Calculated properties

formula, symmetry, system, functional, work function [eV]
HfPd5In4, P4/mmm, "(1 0 1) surface, 9.7 Å film", HSE12s, 4.47
SnAu, -, "(110) film, about 15 Å thick, with In for the outermost Sn", LDA, 4.61
Zr4Sn2CN, P-3m1, "(11-20) surface, 8.3 Å film", HSE06, 3.42
YbAuIn2, Cmcm, "(001) surface, 15.0 Å film", HSE06, 4.06